{"compound": "Ag2I3", "space_group": "R-3c", "method": "PBE+D3(BJ)", "near-Fermi-level density of states (DOS, window half-width ≈ 0.2 eV) [states/eV per atom]": 1.144}